1. intermetallic TiV2Cr (Fm-3m, #225): HSE06 hybrid DFT (remark: without LO-TO splitting) top optical phonon 255 cm⁻¹